DFT results

| Formula | Symmetry | Method | Result |
|---|---|---|---|
| Mg3In8 | C2/m | DFT (r2SCAN) | average volume per atom 24.2 Å³/atom |
| Ca2Pd4Ga3Sn | P-4m2 | DFT (r2SCAN) | average volume per atom 19.6 Å³/atom |
| Sc2Rh4ZnIn | R-3m | DFT (r2SCAN) | real part ε1 of the complex permittivity for 633 nm light -6.0; absorptive part ε2 of the complex permittivity for 633 nm light 14 |
| hexagonal Ca10Bi3Sb3 | #189 | r2SCAN+rVV10 | B0 39 GPa |
| tetragonal Ti5Mn4Ga | #123 | DFT (r2SCAN) | number of electrons in occupied 3d states per Ti atom 2.9; band center ε_3d − EF of occupied Ti states -1.76 eV; number of electrons in occupied 3d states per Mn atom 5.9; band center ε_3d − EF of occupied Mn states -1.73 eV; number of electrons in occupied 4s states per Ga atom 1.2; band center ε_4s − EF of occupied Ga states -6.99 eV |
| In8Bi | I4/mmm | DFT (r2SCAN) | R at λ = 450 nm 83 %; R at λ = 550 nm 85 %; R at λ = 633 nm 86 %; R at λ = 650 nm 85 % |
| tetragonal CaScPd | #129 | DFT (r2SCAN) | EFG tensor eigenvalue Vzz for Ca -1.02 ×10²¹ V/m²; EFG asymmetry parameter η at the Ca site 0.00; magnitude of CQ(Ca) 1.01 MHz; highest ν_NQR(Ca) 0.216 MHz; EFG tensor eigenvalue Vzz for Sc 1.02 ×10²¹ V/m²; EFG asymmetry parameter η at the Sc site 0.00 |
| monoclinic ScMgHfZr3 | #11 | DFT (r2SCAN) | avg. Bader charge (Sc) 0.93 e; avg. Bader charge (Mg) 1.09 e; avg. Bader charge (Hf) -1.36 e; avg. Bader charge (Zr) -0.22 e |
| trigonal MgRh3Ga2 | #164 | DFT (r2SCAN) | unscreened plasma frequency 4.74 eV; rms band velocity at the Fermi level 7.60 ×10⁵ m/s; ρ0 × λ 18.3 ×10⁻¹⁶ Ω m²; lowest Drude plasma frequency 3.74 eV; max. plasma freq. 5.17 eV; resistivity scaling figure of merit ρλ for the best axis 16.0 ×10⁻¹⁶ Ω m² |
| orthorhombic Sr3YS4 | #65 | r2SCAN+rVV10 | real part ε1 of the complex permittivity for 633 nm light 1.8; absorptive part ε2 of the complex permittivity for 633 nm light 0.58 |
| orthorhombic YCo2SnC | #63 | DFT (r2SCAN) | heat of formation -0.26 eV per atom |
| trigonal HgGeTeO6 | #149 | r2SCAN shifted to the HSE06 gap | calculated E_onset − Eg 1.10 eV; direct absorption onset at α = 10 μm⁻¹ 4.33 eV; α at 589 nm (direct transitions only) 0.00 per μm; ideal solar cell efficiency η (thickness L = 0.5 μm, direct absorption) 1.2 % |